First-principles data

Y2Ag5F12 (space group C2/m)
functional: r2SCAN
mean Bader charge (Ag): 0.86 e
mean Bader charge (Y): 2.39 e
mean Bader charge (F): -0.76 e

SnYCa2O (space group P4/mmm)
functional: r2SCAN
mean Bader charge (Ca): 1.29 e
mean Bader charge (Y): 1.47 e
mean Bader charge (Sn): -2.48 e
mean Bader charge (O): -1.57 e